Simulation summary

formula & space group & system & method & remark & result \\
\hline
amorphous oxide with a metal composition of In:Ga:Zn = 5:1:3 & - & Ga atom (bonded to 5 O; to 4 O without the defect; 3.36 Å from the defect) at an O vacancy holding one H (charge -1; as H on metal; the missing O was bonded to 2 In, 1 Ga and 1 Zn; nearest metals In at 1.8 Å, In at 1.9 Å, In at 2.7 Å, In at 3.3 Å and Ga at 3.6 Å) & LAK on r2SCAN geometries & such values missed their lab check; a learned potential made the glass; it may ionize in a larger cell; metals trap two of the electrons, and in HSE06 such forms are almost never as stable as charge +1 & ⁷¹Ga quadrupolar coupling constant C_Q 11.1 MHz \\
aqueous cleavage of the Ti-N bond of Ti(OH)3-NHTi(OH)3 (a cluster model of the oxidised surface of a nitride of Ti) by NH2OH (by its O) & - & plus 3 explicit H2O, etchant conc. 1 M, route beginning with attachment of the incoming group to the metal & ωB97M-V/SMD//B3LYP-D4 & this method missed its lab check; no saddle was found, so a constrained structure stands in for it; includes the metal's uptake of water; the metal may hold too few waters; forms with a further bridge, which can be much lower, were left out & ΔG(TS3, Ti–N cleavage) vs. separated reactants at 25 °C -3.9 kJ mol⁻¹ \\
HfN & Fm-3m, No. 225 & vacancy-assisted Co migration, substitutional on the N site, paired with a N vacancy, chemical potentials limited by the elemental phases or spontaneous vacancy formation, competing compounds neglected & r2SCAN meta-GGA & this method missed its lab check; diffusion in real samples may be far faster & activation energy of diffusion with equilibrium vacancies, Hf-rich 2.96 eV; activation energy of diffusion with equilibrium vacancies, N-rich 3.84 eV \\
an SnS-type monolayer of SnSe & - & at -2% strain along the armchair axis with the other axis held, in a form with no polar shift, on the polar form's lattice & DFT (PBEsol) & not checked against measurements; it has no polar well & relative energy (polar phase set to zero) 0.00 meV per 4-atom cell \\